[HISS] O vacancy with added NH near the interface of SiO2 on Si(001) (model 2), depth in a-SiO2 = 0.2 Å, relative to interface 1 (remark: one site in one model; shallow levels aren't counted): charge state stable for all Fermi levels in the Si band gap = 0.00 e